compound  symmetry  functional  remark  ΔE_mix vs. P4/mmm NbTiN₂ and P4/mmm NbTiC₂ [meV per atom]
Nb₂Ti₂CN₃  I4/mmm  DFT-PBE  doubtful: it includes the strain energy of another functional's geometry  -10.82